Calculated properties

With r2SCAN+rVV10 on rescaled r2SCAN geometries, we obtain for O at a vacancy trap on the B sublattice of hexagonal TaB2 (tantalum diboride) in P6/mmm (O next to 1 B, including the vacancy's formation, O taken from H2O with release of H2, removed B referred to the pure element) (remark: not checked against measurements; the real crystal is probably full of vacancies, unlike this ideal one) a solution energy without ZPE correction of 2.77 eV and a ZPE-corrected solution energy (ZPE from r2SCAN) of 2.57 eV.
With r²SCAN, we obtain for Be on Rh's site in RhSi in Pnma (remark: not checked against measurements) a dissolution energy of Be with elemental bulk Be and Rh as reference states of 2.29 eV.
With r2SCAN+rVV10 on rescaled r2SCAN geometries, we obtain for Cl at a vacancy trap on the Ti sublattice of cubic TiC (titanium monocarbide) in Fm-3m (Cl next to 5 Ti and 6 C, host C displaced off the lattice sites, including the vacancy's formation, Cl taken from HCl with release of H2, removed Ti referred to the pure element) (remark: not checked against measurements) a solution energy without ZPE correction of 6.89 eV and a ZPE-corrected solution energy (ZPE from r2SCAN) of 6.91 eV.
Calculations on Rh substituting for Al (Rh_Al) in trigonal Ni2Al3 in P-3m1 (the lowest of the inequivalent sites) with optB86b-vdW on r2SCAN geometries (remark: not checked against measurements) yield a dissolution energy of Rh with elemental bulk Rh and Al as reference states of 1.17 eV.
With RPBE on r2SCAN geometries, we obtain for antimony interstitial in amorphous Ti42Si8N50 (relaxed from the largest voids, mean over sites) (remark: not checked against measurements; a learned potential made the glass; the glass settled further at some sites) a solution energy referenced to bulk Sb of 0.73 eV.
With r²SCAN, we obtain for an extra Ge atom in amorphous TiSi (relaxed from the largest voids, mean over sites) (remark: not checked against measurements; a learned potential made the glass) a solution energy referenced to bulk Ge of 0.51 eV.
Calculations on Cu substituting for Si (Cu_Si) in orthorhombic Ni2Si (dinickel silicide) in Pnma (rich limits set by the pure elements or spontaneous vacancies, ignoring other compounds) with optB86b-vdW on r2SCAN geometries (remark: not checked against measurements) yield a solution energy of Cu under Ni-rich conditions, relative to bulk Cu of -0.31 eV and a solution energy of Cu under Si-rich conditions, relative to bulk Cu of 1.30 eV.
Calculations on Ir on Ta's site in TaC in Fm-3m (rich limits set by the pure elements or spontaneous vacancies, ignoring other compounds) with PBEsol on r2SCAN geometries (remark: not checked against measurements) yield a solution energy of Ir under Ta-rich conditions, relative to bulk Ir of 3.47 eV and a solution energy of Ir under C-rich conditions, relative to bulk Ir of 3.04 eV.
With r²SCAN, we obtain for niobium interstitial in amorphous Ta50Si20N30 (relaxed from the largest voids, mean over sites) (remark: not checked against measurements; a learned potential made the glass; an estimate, as the glass settled further at some sites) a solution energy referenced to bulk Nb of 0.02 eV.
Calculations on magnesium interstitial in amorphous Si4O5N2 (charge +2, Fermi level at mid-gap, mean over cells' lowest sites) with DD-PBE0 on r2SCAN geometries (remark: not checked against measurements; a learned potential made the glass) yield a dissolution energy with respect to a free Mg atom of -1.56 eV.
Calculations on I at a vacancy trap on the Co sublattice of cubic CoSi (cobalt monosilicide) in P2_13 (I next to 6 Co and 7 Si, one Si atom moved from its own site to a site of Co, including the vacancy's formation, I taken from HI with release of H2, removed Co referred to the pure element) with r²SCAN (remark: not checked against measurements) yield a solution energy without ZPE correction of 10.05 eV and a dissolution energy including zero-point vibrational energy of 10.08 eV.
With PBEsol on r2SCAN geometries, we obtain for ruthenium interstitial in amorphous GeO2 (charge +2, Fermi level at mid-gap, mean over cells' lowest sites) (remark: not checked against measurements; a learned potential made the glass; this method may prefer other sites) a solution energy referenced to bulk Ru of 3.33 eV and a dissolution energy with respect to a free Ru atom of -4.44 eV.
With RPBE on r2SCAN geometries, we obtain for a substitutional tin impurity in hexagonal Re in P63/mmc, No. 194 (remark: not checked against measurements) a solution energy of Sn relative to bulk Sn of 1.41 eV.
Calculations on Zr substituting for Nb (Zr_Nb) in tetragonal Nb4N3 in I4/mmm (the lowest of the inequivalent sites) with r²SCAN (remark: not checked against measurements) yield a dissolution energy of Zr with elemental bulk Zr and Nb as reference states of -1.14 eV.
Calculations on molybdenum interstitial in amorphous Ta3N5 (charge +2, Fermi level at mid-gap, mean over cells' lowest sites) with r²SCAN (remark: not checked against measurements; a learned potential made the glass) yield a solution energy referenced to bulk Mo of -1.47 eV and a dissolution energy with respect to a free Mo atom of -7.09 eV.
With optB86b-vdW on r2SCAN geometries, we obtain for Ni substituting for P (Ni_P) in hexagonal MoP (molybdenum monophosphide) in P-6m2 (remark: not checked against measurements) a dissolution energy of Ni with elemental bulk Ni and P as reference states of 2.46 eV.
With RPBE on rescaled r2SCAN geometries, we obtain for N trapped at a vacancy of V in V2AlC in P63/mmc (N next to 3 Al and 2 V, including the vacancy's formation, N taken from NH3 with release of H2, removed V referred to the pure element) (remark: not checked against measurements) a solution energy without ZPE correction of 4.00 eV and a ZPE-corrected solution energy (ZPE from r2SCAN) of 3.60 eV.
Calculations on tungsten interstitial in amorphous TiB2 (relaxed from the largest voids, mean over sites) with PBEsol on r2SCAN geometries (remark: not checked against measurements; a learned potential made the glass; the glass settled further at some sites; an estimate, as the glass settled further at some sites) yield a solution energy referenced to bulk W of -0.51 eV.
With RPBE on r2SCAN geometries, we obtain for Ir substituting for N (Ir_N) in trigonal Ta2N (tantalum heminitride) in P-31m (the lowest of the inequivalent sites) (remark: not checked against measurements) a defect formation energy of dissolved Ir, chemical potentials set by bulk Ir and N2 of 6.29 eV.
With optB86b-vdW on r2SCAN geometries, we obtain for Cr substituting for Ir (Cr_Ir) in tetragonal IrO2 (iridium dioxide) in P4_2/mnm (remark: not checked against measurements) a dissolution energy of Cr with elemental bulk Cr and Ir as reference states of -3.36 eV.
With RPBE on rescaled r2SCAN geometries, we obtain for Br at a vacancy trap on the Al sublattice of cubic IrAl in Pm-3m (Br next to 8 Ir and 6 Al, including the vacancy's formation, Br taken from HBr with release of H2, removed Al referred to the pure element) (remark: not checked against measurements; the real crystal is probably full of vacancies, unlike this ideal one) a solution energy without ZPE correction of 6.86 eV and a ZPE-corrected solution energy (ZPE from r2SCAN) of 6.86 eV.
Calculations on Zr substituting for Nb (Zr_Nb) in hexagonal NbB2 (niobium diboride) in P6/mmm with r²SCAN (remark: not checked against measurements; the ideal crystal is unstable in this method) yield a dissolution energy of Zr with elemental bulk Zr and Nb as reference states of -0.88 eV.
With r²SCAN, we obtain for a Cr interstitial defect (Cr_i) in hexagonal MoC (molybdenum monocarbide) in P-6m2 (remark: not checked against measurements) a solution energy of Cr relative to bulk Cr of 6.76 eV.
Calculations on Mn substituting for Ru (Mn_Ru) in tetragonal Ru2Al3 in I4/mmm with RPBE on r2SCAN geometries (remark: not checked against measurements) yield a dissolution energy of Mn with elemental bulk Mn and Ru as reference states of 0.96 eV.